First-principles data

| crystal | case | method | remark | result |
|---|---|---|---|---|
| amorphous GaZnO_x (Ga/Zn = 1/2) | Zn atom (bonded to 4 O at 1.88 to 2.04 Å), no defects, quench #5 | r2SCAN with semicore states | such values missed their lab check; a learned potential made the glass | nuclear quadrupole coupling constant C_Q of ⁶⁷Zn -21.9 MHz |
| amorphous InZnO_x (In/Zn = 1/3) | Zn atom (bonded to 4 O; 2.43 Å from the defect) at interstitial H (charge -1; as a hydroxyl; nearest metals Zn at 2.4 Å, Zn at 2.7 Å, Zn at 2.7 Å, In at 2.8 Å and In at 2.9 Å) | r2SCAN meta-GGA | such values missed their lab check; a learned potential made the glass; it may ionize in a larger cell; metals trap two of the electrons, and in HSE06 such forms are almost never as stable as charge +1; includes a lasting rearrangement of the glass; the sign means little, as η is near 1 | nuclear quadrupole coupling constant C_Q of ⁶⁷Zn -19.8 MHz; EFG tensor asymmetry 0.96 |
| amorphous GaZnO_x (Ga/Zn = 1/5) | Zn atom (bonded to 4 O at 1.94 to 2.00 Å) (the 3rd highest in coupling of 3 such), no defects, quench #7 | r2SCAN with semicore states | such values missed their lab check; a learned potential made the glass | nuclear quadrupole coupling constant C_Q of ⁶⁷Zn -11.0 MHz |
| amorphous InZnO_x (In/Zn = 1/2) | Zn atom (bonded to 4 O; 3.20 Å from the defect) at an O vacancy with one H 3.9 Å away (charge -1; as H on metal; the missing O was bonded to 1 In and 3 Zn; the metals nearest to the vacant site are In at 1.7 Å, Zn at 1.8 Å, In at 2.4 Å, In at 2.5 Å and Zn at 3.2 Å) | HSE06 on r2SCAN geometries | such values missed their lab check; a learned potential made the glass; it may ionize in a larger cell; metals trap two of the electrons, and in HSE06 such forms are almost never as stable as charge +1; includes a lasting rearrangement of the glass | nuclear quadrupole coupling constant C_Q of ⁶⁷Zn -21.5 MHz |